Calculated properties

With HSE06, we obtain for KZrS2F [Pnma] a calculated minimum direct band gap of 2.07 eV.
Calculations on the Ti-Nb-Os compound Ti8Nb2Os [C2/m] with r²SCAN (remark: the magnetic order is undecided) yield a magnetization M of 0.00 μB/atom.
With r2SCAN+rVV10, we obtain for ordered In0.75Al0.25P [P-43m] a magnetization M of 0.00 μB/atom.
With r2SCAN+rVV10, we obtain for cesium magnesium telluride (Cs2Mg3Te4) [Ibam] a shear elastic modulus of 12 GPa and a Young's modulus E of 29 GPa.